Calculated properties

In₂Ga₂PSb₃ in Cm, under 3 GPa pressure; r²SCAN; distance from Ga to its farthest first-shell neighbor 2.640 angstrom; relative change in volume ΔV/V_0 -4.865 %